First-principles data

* rhombohedral Bi2Se3 (R-3m): vdW-DF3-opt2 volumetric mass density 7.54 g/cc, energy relative to competing phases -67 meV atom⁻¹ [measured: density 7.702 g/cm³ (293 K)]
* hexagonal Ga2TeSe (No. 187): r2SCAN+rVV10 volumetric mass density 5.23 g/cc, energy relative to competing phases 32 meV atom⁻¹, cohesion energy 3.33 eV per atom
* cubic Rh3Th (No. 221): r²SCAN volumetric mass density 13.00 g/cc, energy relative to competing phases -46 meV atom⁻¹, cohesion energy 6.30 eV per atom, total density of states (TDOS) at EF 0.77 per eV per atom
* monoclinic MoTeO6 (No. 7): r²SCAN volumetric mass density 5.40 g/cc, energy relative to competing phases 20 meV atom⁻¹, cohesion energy 4.60 eV per atom